{"formula": "Ir(111) with 1.0 Br per nm² on its terrace", "case": "etch step *IrBr2 + *Br → IrBr3(g) (the Ir is an adatom, and takes Br from the terrace), 1.02 nm² cell", "xc": "transition-state theory on rev-vdW-DF2//r2SCAN+rVV10", "remark": "not checked against measurements; a higher saddle may lie on the way; the products lie above the transition state", "log10 of the rate constant for crossing the barrier (in s⁻¹) at 25 °C": 9.5, "log10 of the rate constant for crossing the barrier (in s⁻¹) at 250 °C": 11.0, "log10 of the rate constant for crossing the barrier (in s⁻¹) at 600 °C": 11.7}
{"formula": "monoclinic HfO2", "sg": "P21/c", "case": "C on O's site next to Lu on Hf's site, charge +3, at a 3-fold site of O, C1 symmetry, local vibrational mode: the 3rd highest of 3, mostly of atoms other than the defect's C", "xc": "PBEsol at r2SCAN's lattice", "remark": "its lab check passed, but had no case like this; the structure may be metastable in r2SCAN; may lie within the host's longitudinal optical band", "wave number within the harmonic approximation [1/cm]": 821}
{"formula": "NHNH/β-Mo₂N(001) (mixed Mo/N termination)", "xc": "optB88-vdW//rev-vdW-DF2", "remark": "the same calculation in rev-vdW-DF2 missed its lab check on binding energies", "free energy of adsorption with harmonic vibrational contributions at 200 °C and 10 Pa [eV]": -2.24, "free energy of adsorption with harmonic vibrational contributions at 300 °C and 10 Pa [eV]": -1.97, "free energy of adsorption with harmonic vibrational contributions at 400 °C and 10 Pa [eV]": -1.70}
{"formula": "amorphous In-Ga-Zn oxide (In:Ga:Zn = 4:2:3)", "case": "O atom (bonded to 2 In and 2 Zn; 2.40 Å from the defect) at an O vacancy (charge +2; the missing O was bonded to 2 In, 1 Ga and 1 Zn; nearest metals Ga at 2.1 Å, In at 2.4 Å, In at 2.5 Å, Zn at 2.7 Å and In at 3.0 Å)", "xc": "r2SCAN", "remark": "not checked against measurements; a learned potential made the glass; without the cell's charged background, about 0.2 eV higher per unit of positive charge; with the core hole its sign may differ", "ΔEB(O 1s, initial state) with respect to the pristine-film O average [eV]": 0.45, "initial-state ΔBE(O 1s) vs. the same atom without the defect [eV]": 0.61}
{"formula": "InGaZnO4", "sg": "P2/m", "case": "Hf on In's site next to Mg on Zn's site, Ga and Zn ordered in rows, charge +1, on the In site with 6 O at 2.17 to 2.23 Å", "xc": "r2SCAN", "net Bader charge of one oxygen atom located 3.0 Å from the center of the defect, for the higher-valued of 2 kinds of site there [e]": -1.31, "QTAIM charge of a single O atom 3.2 Å away from the defect centre [e]": -1.32, "QTAIM charge of a single O atom 3.5 Å away from the defect centre [e]": -1.34, "QTAIM charge of a single O atom 3.8 Å away from the defect centre [e]": -1.31, "QTAIM charge of a single Ga atom 4.1 Å away from the defect centre [e]": 1.89, "QTAIM charge of a single O atom 4.2 Å away from the defect centre [e]": -1.30}
{"formula": "the hcp Ru(0001) / MnP-type PdSi(010) junction", "case": "listed from the bottom up, matched at 16:3 surface cells, strained by up to 1.6%, each crystal's close-packed rows turned from the last one's by 9°", "xc": "r2SCAN", "remark": "an idealized interface; a lower structure may exist", "Bader charge per area on the lower Ru (positive = electron loss) [e/nm²]": -2.0, "Bader net charge per unit area, upper PdSi [e/nm²]": 2.0}
{"formula": "non-crystalline SiO₂ with 4.1 surface OH groups per square nanometer", "case": "tetrakis(ethylmethylamido)hafnium adsorbed on a full inhibitor layer of acetic acid (bound by AcOH + OH* → C2H3O2* + H2O; 3.4 per nm²), less one molecule per cell,, 1.45 nm² surface unit cell, gas-phase pressure of 10 Pa", "xc": "transition-state theory on HSE06-D3(BJ)//r2SCAN+rVV10", "remark": "not checked against measurements; one patch of a glass that a learned potential made; the slab has a lower form; with estimated vibrations", "log10 θ_mol,eq (fractional, non-reactive) at 250 °C": -13.3}
{"formula": "otherwise H-covered Si(001)-2×1 with rebonded SB steps", "case": "reaction SiH2Cl* + H* → SiH2* + HCl(g) (elimination from an adsorbed fragment; the group's Cl leaves with the other site's H, and its Si atom bonds to that site) at two neighbouring rebonded atoms at a step's foot (Si-SiH2Cl and Si-H), 4.73 nm² cell", "xc": "ωB97M-V//r2SCAN+rVV10 with a CCSD(T) cluster correction", "remark": "not checked against measurements", "forward activation energy [eV]": 3.15, "Eb,rev referenced to the adsorbed products [eV]": 1.18}